DFT results

DFT-r2SCAN gives As1 Ga2 Pd8 (C2/m, no. 12) a mean Bader basin volume (Pd) of 16.4 Å³, a mean Bader basin volume (Ga) of 11.2 Å³ and a mean Bader basin volume (As) of 13.9 Å³.
DFT-r2SCAN gives Au1 Rh1 Zr2 (Amm2, no. 38) a mean Bader basin volume (Zr) of 14.2 Å³, a mean Bader basin volume (Rh) of 23.6 Å³ and a mean Bader basin volume (Au) of 25.2 Å³.
DFT-r2SCAN predicts that Ca3 Ni2 Pd1 Pt6 (R-3m, no. 166) has a mean Bader basin volume (Ca) of 13.0 Å³, a mean Bader basin volume (Ni) of 12.2 Å³, a mean Bader basin volume (Pd) of 19.4 Å³ and a mean Bader basin volume (Pt) of 21.3 Å³.
DFT-r2SCAN gives Zr6AlSb2 (P-62m) a mean Bader basin volume (Zr) of 18.8 Å³, a mean Bader basin volume (Al) of 23.6 Å³ and a mean Bader basin volume (Sb) of 32.1 Å³.